Calculated properties

r2SCAN meta-GGA predicts that an isolated 1.34 nm thick (001) slab of Cu₃Al (space group Pmmn, #59) ([100] transport at 300 K, Al/Cu termination on both sides with the cut 0.77 Å above the next Cu layer, 12 atomic layers, axes chosen so that a is shorter than b) (remark: not checked against measurements) has a ballistic Landauer conductance per unit width at μ − EF = -0.2 eV of 14.3 G₀/nm, a ballistic Landauer conductance per unit width at μ − EF = -0.1 eV of 14.7 G₀/nm, a ballistic Landauer conductance per unit width at μ − EF = +0.1 eV of 15.5 G₀/nm and a ballistic Landauer conductance per unit width at μ − EF = +0.2 eV of 15.1 G₀/nm.
r2SCAN meta-GGA gives an isolated 3.14 nm thick (001) slab of IrSi (iridium monosilicide) (space group Pnma, #62) (slab of 40 atomic planes cleaved to leave Si 0.89 Å above the underlying Ir plane on each face, conduction along [010] at 300 K) (remark: not checked against measurements) a ballistic conductance per unit width G/W of 26.1 G₀/nm, a ballistic Landauer conductance per cross-sectional area G/A of 0.644 ×10¹⁵ S/m², a ballistic conductance per unit area normalised by its bulk value of 0.947 and a conductivity relative to bulk at the same constant relaxation time of 0.826.